Simulation summary

Calculations on a 3-layer stack of InSe in AbbA CaaC AbbA stacking (sites lettered from the bottom, anions in capitals, doped by two symmetric gates, carriers at 300 K, atoms held fixed, steps are vacuum above minus below, each extrapolated to the plane midway between the outermost atoms) with rev-vdW-DF2 (remark: the same calculation in r2SCAN+rVV10 missed its lab check) yield an electrostatic potential step with 3×10¹³ electrons per cm² of 0.1 mV.